First-principles data

DFT (r2SCAN) gives a (110) slab of Pr2Ni2Cd (P4/mbm) (terminated by Pr over 2 Cd and, on the other side, terminated by Ni over Pr2Ni2) an averaged surface energy E_surf of 1.15 J/m2 and an isotropic part of the mean tensile surface stress of 0.6 N/m.
DFT (r2SCAN) gives a (100) slab of ZrO2 (P42/nmc) (terminated by a half-occupied layer of ZrO2 over ZrO2) a bulk CBM minus lowest unoccupied surface-state energy of 0.16 eV and an average surface stress (fxx + fyy)/2 (positive in tension) of 4.1 N/m.